Computed values

When a boron–cadmium defect pair (B_Ga–Cd_Ga) in gallium nitride (charge -1, atom: N with 1 B at 1.57 Å, 2 Ga at 1.95 to 1.96 Å and 1 Cd at 2.21 Å, 1.6 Å from the defect) is calculated with PBEsol ΔSCF on r2SCAN geometries (remark: such values missed their lab check), the core-level N 1s binding-energy shift (relative to the perfect crystal) is -0.72 eV.

We ran DD-r2SCAN on a fluorine–strontium defect pair (F_O–Sr_Hf) in ferroelectric orthorhombic hafnium oxide (in its lowest form at each charge) (remark: not checked against measurements) and found that its relaxation volume (charge -1, Fermi level at the valence band top) is 13.1 Å³, its relaxation volume (charge -1, Fermi level at the conduction band bottom) is 11.3 Å³, its slope of the formation energy with tensile biaxial strain in the (001) plane (charge -1, Fermi level at the valence band top) is -244 meV/% and its slope of the formation energy with tensile strain under uniaxial stress along [100] (charge -1, Fermi level at the valence band top) is -57 meV/%.